tetragonal Nb2RhSi2 (P4/mbm, No. 127) by HISS → calculated band gap 0.0 eV
Cs2NaInBr4 (P2/m) by TASK → calculated band gap 4.4 eV
orthorhombic HfSiC2 (Pmc2_1, No. 26) by B3LYP → calculated band gap 1.5 eV
orthorhombic ordered Cd0.5Zn0.5S (Pmn2_1, No. 31), on the lattice of HgZnS2 by DD-RSH-CAM → calculated band gap 3.1 eV
trigonal ordered SnW0.5Mo0.5Te4 (P3m1, No. 156) by HSEsol → calculated band gap 0.0 eV
SrH2CaO2BrCl (Cm) by DD-r2SCANH → calculated band gap 7.9 eV
MgSn3O4 (Pmm2) by evGW@r2SCAN → calculated band gap 1.2 eV
tetragonal Ti2HfZn (I4/mmm, No. 139), on the lattice of Ti2NbZn by r2SCAN meta-GGA → calculated band gap 0.0 eV